Calculated properties

1. a-GeSe<sub>2</sub>, one NH3 molecule, at rest in the lowest-energy site of one cell, centered 2.51 Å from the nearest atom of the pristine glass, shortest contact N–Se 2.71 Å: r2SCAN+rVV10 (remark: a learned potential made the glass; counted from a lower form of the glass) net molecular charge (Bader) 0.06 e, longest intramolecular bond length 1.021 Å, maximum atomic displacement of the glass 1.86 Å, host strain energy 0.03 eV
2. parallel bilayer of CdBr2 midway between AbC AbC and AbC BcA stacking, stacking order: bottom → top, anions: uppercase: rev-vdW-DF2 (remark: not checked against measurements; sensitive to the choice of valence shells) E<sub>rel</sub> (reference: AbC AbC stacking) 14.49 meV per unit cell, perpendicular distance between facing atomic planes of neighbouring layers 3.272 Å
3. amorphous InGaZnO<sub>4</sub> slab bearing 6.9 OH per square nanometer of surface, band of the torsion of OH bonded to Ga (one mode per cell) at the reacting site before the step O-H* + Si2Cl6 → O-Si(SiCl3)Cl2* + HCl (SiCl3 = trichlorosilyl), 1.2 nm² supercell: DFT (PBEsol) (remark: not checked against measurements; one small patch, and a learned potential made the glass; rough, from few k-points) I<sub>IR</sub> per cell (in-plane, x + y) 26 km/mol
4. the aqueous cleavage of the Si-O bond of Si(C2H5)(CH3)2-OSiH3 (a cluster model of a silylated oxide or low-k film) by OH⁻, 3 further explicit waters, etchant at 1 mol/L, associative path: ωB97M-V/SMD//B3LYP-D4 (remark: this method missed its lab check) gas-phase electronic energy component of the Gibbs free energy of activation at 25 °C -61.9 kJ mol⁻¹, continuum solvation term of the activation Gibbs energy ΔG‡ at 25 °C 63.2 kJ mol⁻¹, ZPE contribution to ΔG‡ at 25 °C 11.3 kJ mol⁻¹, thermal enthalpy term ΔH‡_therm of the Gibbs energy of activation at 25 °C -3.0 kJ mol⁻¹, -TΔS term in the Gibbs free energy barrier at 25 °C 60.5 kJ mol⁻¹
5. rearranged form of bare C54-TiSi2(001), after adsorbing 15.3 F per nm², reaction HF(g) → F(surface) + 1/2 H2(g), 1.57 nm² cell: RPBE//r2SCAN+rVV10 (remark: not checked against measurements; a rebuilt layer, which a real surface needn't reach) mean differential reaction energy over the range from zero to this coverage -1.08 eV
6. 4-atom Sn cluster on the bare, p(2×2)-reconstructed Ge(100) surface with buckled dimers, most stable structure located, not reacted with the substrate: DFT (PBEsol) (remark: the same calculation in r2SCAN+rVV10 missed its lab check; the program warned about an electronic state; the flat form isn't level) per-atom atomisation energy of the adsorbed cluster into gas-phase atoms, leaving the clean slab 3.69 eV
7. the reaction (CH3)2NNH2* → N(CH3)2* + NH2* on Ru(0001) precovered with 1.3 PhEt per nm², 1.59 nm² cell, PhEt: ethylbenzene: r2SCAN+rVV10//rev-vdW-DF2 (remark: the same calculation in rev-vdW-DF2 missed its lab check on clean surfaces' barriers; any barrier to entering the layer is left out) transition-state energy referenced to the vapour-phase reactant -1.20 eV
8. gas-phase reaction SiH[N(CH<sub>3</sub>)<sub>2</sub>]3 + Zn(C<sub>2</sub>H<sub>5</sub>)<sub>2</sub> → Si(CH<sub>2</sub>CH<sub>3</sub>)[N(CH<sub>3</sub>)<sub>2</sub>]3 + ZnH(C<sub>2</sub>H<sub>5</sub>): r2SCAN-D4//ωB97X-D3(BJ) (remark: not checked against measurements) enthalpy of reaction at 298 K -26.3 kJ mol⁻¹
9. Ru in the core of the Σ13 (431)[-111] STGB in FCC Cu, substitutional solute on the Cu site, 3.07 atoms nm⁻²: PBEsol + Landauer transport (remark: the same calculation in r2SCAN missed its lab check on pure metals' clean boundaries; may not be converged) solute-induced increase in specific grain boundary resistance 0.525 fΩ m², specific resistance 0.666 fΩ m², average reflection probability R 43.5 %, Landauer G/A 0.6535 ×10¹⁵ S/m²
10. amorphous In<sub>2</sub>O<sub>3</sub>, O atom (of a hydroxyl; neighbours In at 2.35 Å (which has 7 O), In at 2.43 Å (5 O), In at 2.46 Å (5 O); H at 0.969 Å; 0.97 Å from the defect) at interstitial H (charge -1; as a hydroxyl; nearest metals In at 2.6 Å, In at 2.7 Å, In at 2.8 Å, In at 2.8 Å and In at 2.9 Å): HSE06 ΔSCF on r2SCAN geometries (remark: a learned potential made the glass; metals trap two of the electrons, and in HSE06 such forms are almost never as stable as charge +1; includes a lasting rearrangement of the glass; without the cell's charged background, about 0.2 eV higher per unit of positive charge) O 1s chemical shift in binding energy, referenced to the average of all O sites in the defect-free film 1.00 eV
11. α-cristobalite SiO<sub>2</sub>(101) surface with 4.9 single silanol groups per nm², band of the bend of OH bonded to Si (mixed with the antisymmetric Si-O stretch of O bonded to two Si; the higher in wavenumber of 2 such; one mode per cell) at the reacting site after the step O-SiMe3* + SiH(NMe2)3 → O-SiH(NMe2)2* + SiMe3(NMe2) (earlier: SiMe3(NMe2) binds at O-H and loses NMe2 as HNMe2), 1.6 nm² supercell: DFT (PBEsol) (remark: such values missed their lab check in r2SCAN+rVV10; the product may have lower forms) harmonic wavenumber 1070 cm^-1
12. β-Si<sub>3</sub>N<sub>4</sub>(0001) functionalized with NH<sub>2</sub> at 6.0/nm² and NH at 6.0/nm², band of the free N-H stretch of weakly hydrogen-bonded NH2 bonded to Si (one mode per cell) at the reacting site before the step N-HfCl2(NH2)* + NH3 → N-HfCl(NH2)2* + HCl (earlier: HfCl4 binds at N-H and loses Cl as HCl, then NH3 replaces the grafted group's Cl with NH2, releasing HCl), 1.5 nm² supercell: r2SCAN+rVV10 (remark: such values missed their lab check in r2SCAN+rVV10) harmonic wavenumber 3548 cm^-1, harmonic wavenumber with deuterium substituted for hydrogen 2604 cm^-1
13. amorphous InGaZnO_x (In/Ga/Zn molar ratio 2/1/3), Zn atom (bonded to 4 O; 3.45 Å from the defect) at interstitial H (charge +1; as a hydroxyl; nearest metals Zn at 2.5 Å, Zn at 2.5 Å, Zn at 2.6 Å, In at 2.7 Å and In at 3.2 Å): r2SCAN meta-GGA (remark: not checked against measurements; a learned potential made the glass; includes a lasting rearrangement of the glass; without the cell's charged background, about 0.2 eV higher per unit of positive charge; with the core hole its sign may differ) ΔE<sub>B</sub>(Zn 1s, initial state) with respect to the pristine-film Zn average 0.99 eV, Zn 1s binding energy shift in the initial-state approximation, relative to the same atom without the defect 0.13 eV
14. protonolysis reaction Co(CH<sub>2</sub>CHCH<sub>2</sub>)(CO)<sub>3</sub>(g) + HI(g) → CoI(CO)<sub>3</sub>(g) + CH<sub>3</sub>CHCH<sub>2</sub>(g): PW6B95-D3(BJ) on a saddle from the learned potential OrbMol-v2 (remark: not checked against measurements; DFT didn't confirm this saddle) E(TS) − E(separated reactants), triplet path 78.4 kJ mol⁻¹
15. rhodium silicide (RhSi) (space group Pnma, No. 62), P diffusing interstitially, in its stable configuration P displaces Si and occupies its site, along [010], where diffusion is fastest: RPBE + harmonic transition-state theory on rescaled r2SCAN geometries and vibrations (remark: not checked against measurements; the lowest interstitial has a host atom off its site, which may take a high barrier to reach; in the undisturbed crystal it would dissolve less, bind to vacancies more strongly and perhaps move faster; one saddle of the network is mostly a move of host atoms, with an assumed prefactor; one hop wasn't confirmed by a DFT saddle, so a barrier may be higher; most of the impurity would be trapped at vacancies, so a measured diffusivity would be lower; reaching this path from the most stable site may cost more) log₁₀ D (D in m²/s) at 100 °C -18.6, log₁₀ D (D in m²/s) at 400 °C -13.6, log₁₀ D (D in m²/s) at 800 °C -11.4, Arrhenius activation energy E<sub>a</sub> of diffusion at 400 °C 0.81 eV, log10 of the diffusion pre-exponential factor D<sub>0</sub> (m²/s) at 400 °C -7.6
16. amorphous InGaZnO_x (In/Ga/Zn molar ratio 3/1/2), In atom (with a share of the trapped electrons; neighbours O at 2.16, 2.21, 2.25 and 2.43 Å; nearest metal Ga at 2.73 Å; 2.66 Å from the defect) at interstitial H (charge -1; as a hydroxyl; nearest metals Ga at 2.6 Å, In at 2.7 Å, In at 2.7 Å, Zn at 2.8 Å and Zn at 2.8 Å): r2SCAN meta-GGA (remark: not checked against measurements; a learned potential made the glass; metals trap two of the electrons, and in HSE06 such forms are almost never as stable as charge +1; includes a lasting rearrangement of the glass; without the cell's charged background, about 0.2 eV higher per unit of positive charge; with the core hole its sign may differ) ΔE<sub>B</sub>(In 1s, initial state) with respect to the pristine-film In average 0.53 eV, In 1s binding energy shift in the initial-state approximation, relative to the same atom without the defect 0.28 eV
17. diamond (carbon), substitutional Zn dopant (Zn<sub>C</sub>), spin-1/2 defect with charge -1 in a roughly C_3v configuration: DD-PBE0 on HSE06 geometries summed spin population Σρ(C) 0.86 electrons, summed spin population Σρ(Zn) 0.14 electrons
18. the reaction CH3CH2I* → CH2CH2I* + H* on Ir(111) precovered with 2.9 CH2CHCH2 per nm², 1.03 nm² cell: harmonic transition-state theory on RPBE//rev-vdW-DF2 (remark: the layer rearranges into a higher form than its reference, and a lower one may exist; further bonds break past the saddle; the reactant is unbound in this method, so this means little) log10(k<sub>1</sub>/s⁻¹), forward step, T = 200 °C 5.8, log10(k<sub>1</sub>/s⁻¹), forward step, T = 300 °C 6.9, log10(k<sub>1</sub>/s⁻¹), forward step, T = 400 °C 7.7
19. wurtzite gallium nitride (space group P6<sub>3</sub>mc, No. 186), vacancy–Ca complex (V<sub>N</sub>–Ca<sub>Ga</sub>), charge +1, spin 1/2, about Cs symmetry, nucleus: Ga with 3 N at 1.88 to 1.90 Å, with the most spin, mean of 2 alike: DD-PBE0 on HSE06 geometries (remark: the isotropic part lacks core polarization) A<sub>iso</sub>(⁶⁹Ga) 108 MHz, dipolar hyperfine coupling T(⁶⁹Ga) (A∥ = A<sub>iso</sub> + 2T) 34.7 MHz
20. silicon (100) surface in the 2×1 reconstruction with one chlorine atom bonded to each dimer atom, reacted BuPO3H2 (bonded to the surface, from which Cl came loose), coverage = 0.42/nm2: r2SCAN on r2SCAN+rVV10 geometries (remark: other products may be lower) vacuum-level shift upon adsorption (vs. the adsorbate-free surface) -0.59 eV
21. amorphous In-Ga oxide (In:Ga = 2:1), O atom (of a hydroxyl; neighbours Ga at 1.99 Å (which has 5 O), Ga at 2.01 Å (6 O), In at 2.31 Å (6 O); H at 1.022 Å; 1.02 Å from the defect) at interstitial H (charge +1; as a hydroxyl; nearest metals Ga at 2.4 Å, Ga at 2.4 Å, Ga at 2.4 Å, In at 2.8 Å and In at 2.9 Å), 1 eV broadening, energy scale calibrated to ZnO's measured peak: r2SCAN with a full core hole (remark: such values missed their lab check; a learned potential made the glass) oxygen K-edge XAS onset (0.25 Mb cross-section threshold) 533.53 eV, intensity-weighted mean energy of the O K-edge absorption (528–548 eV) 540.15 eV, photon energy of the 1st of 2 absorption maxima at the oxygen K edge 535.0 eV, O K-edge NEXAFS peak energy (2nd peak out of 2) 540.8 eV
22. aqueous cleavage of the Ge-O bond of Ge(GeH3)3-OH (a cluster model of germanium) by HF2⁻, 3 extra explicit H2O, [etchant] = 1 M, associative pathway: PBE0-D3(BJ)/SMD//B3LYP-D4 (remark: this method missed its lab check; no saddle was found, so a constrained structure stands in for it; in ωB97M-V/SMD it lies below a neighboring minimum, so is no barrier from that side) ΔG<sub>TS1</sub> relative to the sum of the isolated reactants (Ge–F bond making, T = 25 °C) 44.9 kJ mol⁻¹
23. H/GaAs(110) with 17.7 H atoms nm⁻² adsorbed on the originally clean surface, surface unit cell of 1.35 nm²: RPBE//r2SCAN+rVV10 (remark: a rebuilt layer, which a real surface needn't reach; r2SCAN+rVV10 missed its lab check on level shifts) modification-induced vacuum level shift, measured against the potential deep inside the slab -0.60 eV
24. pair of Pt(111) electrodes separated by amorphous SiO<sub>2</sub>, Si atom (bonded to 4 O at 1.59 to 1.66 Å; 5.0 Å into the amorphous SiO2 from the electrode's outer plane) in a stack: LAK ΔSCF on r2SCAN geometries (remark: atoms' shifts narrowly missed their lab check; one small model of the interface; the stack has a lower, rebuilt form; the shift's zero is unsure by a few tenths of an eV; the frozen core made Si's shifts 12% too large in test molecules) Si 2p BE shift (reference: mean peak position in amorphous SiO<sub>2</sub>, 3–5.5 Å from the metal) 0.18 eV